Simulation summary

Task: estimate the r2SCAN meta-GGA result for an O atom (bonded to 1 In, 1 Ga and 2 Zn; 3.67 Å from the defect) at an O vacancy (charge +2; the missing O was bonded to 1 Ga and 3 Zn; nearest metals Zn at 2.2 Å, Zn at 2.4 Å, Ga at 2.4 Å, Zn at 2.6 Å and Ga at 3.1 Å) in amorphous 1:1:4 indium-gallium-zinc oxide (remark: such values missed their lab check; a learned potential made the glass).
Answer: C_Q(¹⁷O) -4.15 MHz and EFG tensor asymmetry 0.52

Q: What does harmonic transition-state theory on optB88-vdW//rev-vdW-DF2 give for the reaction Mo(NO)* → Mo* + NO* on Mo(110) (remark: the same calculation in rev-vdW-DF2 missed its lab check on barriers; a ligand is bound by another atom than usual)?
A: The log10(k1/s⁻¹), forward step, T = 200 °C is 7.4, the log10(k1/s⁻¹), forward step, T = 300 °C is 8.4 and the log10(k1/s⁻¹), forward step, T = 400 °C is 9.1.